The reaction Ru(dmbd)(CO)3 → Ru(CO)3* + dmbd* (Ru(dmbd)(CO)3 = tricarbonyl(2,3-dimethylbutadiene)ruthenium) at a full inhibitor layer of ethanol (bound by EtOH → C2H5O* + ½ H2; 6.7 per nm²) on bare TiN(100) (1.78 nm² cell, gas at 10 Pa) was studied in transition-state theory on optB88-vdW//r2SCAN+rVV10 (remark: not checked against measurements; from a constrained structure, not a true saddle; with estimated vibrations), where its log10 of the forward rate constant from the adsorbed state (s⁻¹) at 250 °C equals -33.2.

SiI4 adsorbed on hydroxylated α-Al2O3(0001), with 15.3 bridging OH per nm² (coverage 0.73 per nm², intact) was studied in r2SCAN+rVV10 (remark: not checked against measurements), where its adsorption energy, defined as E(adsorbate/surface) − E(surface) − E(free adsorbate) equals -0.61 eV.

pseudomorphic Pt on clean cubic TaN(100) was studied in r2SCAN+rVV10 (remark: this method missed its lab check on wetting; depends on the slab's thickness, as the crystal is unstable; includes a change of the substrate itself; a soft, vacancy-free slab, unlike the real crystal; the slab's layers can slide, which moves energies by 0.2 eV), where its energy change per atom on transferring metal from its unstrained bulk to monolayer 1 (negative when it wets) equals -0.01 eV, its energy change per atom on transferring metal from its unstrained bulk to monolayer 2 equals 0.78 eV, its change in surface energy on adding the first monolayer, relative to the bulk metal equals -0.02 J m-2 and its binding energy per atom of the first monolayer relative to free atoms (positive = bound) equals 6.12 eV.

Within TASK, a Si dangling bond (backed by three O) near the interface of nitrided SiO2 on Si0.75Ge0.25(110) strained to Si (6.1 Å into the amorphous SiO2 from interface 1) (remark: one site in one model; the same calculation in HSE06 missed its lab check) is found to have an effective correlation energy U_eff at charge state 0 of 2.07 eV.

an adsorbed P atom on Al₃Sc(111) with mixed Al–Sc termination (1.1 P atoms/nm², most stable site) was studied in rev-vdW-DF2, where its largest shift in a host atom's position equals 0.52 Å and its strain energy in the host matrix equals 0.83 eV.

Within LDA on r2SCAN+rVV10 geometries, a freestanding (100)-oriented HfO₂ thin film 3 cation layers thick, cut from the ferroelectric orthorhombic Pca2_1 phase (polar axis c, bare) (remark: not checked against measurements; it may have no barrier to the lower form; only metastable) is found to have a surface energy (mean of both faces) of 2.57 J m-2, an E − E(bulk monoclinic P21/c) of 1398.2 meV per cation and an absolute vacuum-level difference between the two surfaces of 0.00 eV.

Within ωB97M-V//ωB97X-D3(BJ), the removal of one chlorine atom from an isolated WH₂Cl molecule to leave WH₂ (remark: not checked against measurements) is found to have a bond dissociation energy D_0 of 4.52 eV.

a pair of neutral Zn and As atoms in vacuum (lowest electronic state found, spin-unrestricted) was studied in scalar-relativistic r2SCAN, where its number of unpaired electrons (nα − nβ) at r = 2 Å equals 1, its number of unpaired electrons (nα − nβ) at r = 2.2 Å equals 3 and its number of unpaired electrons (nα − nβ) at r = 2.4 Å equals 3.

Te on O's site in monoclinic ZrO2 [P21/c] (on the O site with 3 Zr neighbours at a mean 2.09 Å, net spin 0 μB at charge +8 and 1 μB at charge +7) was studied in DD-r2SCAN (remark: it has rearranged away from the named sites; one charge is never the lowest (negative U); an unsure charge correction; such values missed their lab check), where its vertical emission energy for radiative electron capture at charge state +8 equals 1.48 eV.

5-atom indium cluster on the (111) surface of aluminum (lowest flat-lying form) was studied in r2SCAN+rVV10, where its closest In···In contact within the cluster equals 3.06 Å, its shortest bond length to surface Al equals 2.88 Å, its Hirshfeld-partitioned net spin moment on the supported cluster equals 0.0 Bohr magnetons and its cluster–substrate binding energy excluding the relaxation of the detached cluster (positive = bound) equals 6.52 eV.

dissociative ionization of gaseous LaCl₃(NH₃) into LaCl₂(NH₃) + Cl⁺ + 2 e⁻ by electron impact was studied in B2GP-PLYP-D3(BJ)//ωB97X-D3(BJ) (remark: not checked against measurements), where its 0 K thermochemical limit for the reaction equals 18.47 eV.

HfCl4 adsorbed on a full inhibitor layer of bis(dimethylamino)dimethylsilane (bound by SiMe2(NMe2)2 + H* → SiC4H12N* + C2H7N; 3.1 per nm²) on amorphous Ta2O5 with 4.7 OH per nm² (1.27 nm² cell) was studied in transition-state theory on optB88-vdW//r2SCAN+rVV10 (remark: not checked against measurements; one patch of a glass that a learned potential made; the slab has a lower form; with estimated vibrations), where its log10(k_des/s⁻¹) for molecular desorption at 150 °C equals 10.8, its log10(k_des/s⁻¹) for molecular desorption at 250 °C equals 11.9 and its log10(k_des/s⁻¹) for molecular desorption at 350 °C equals 12.6.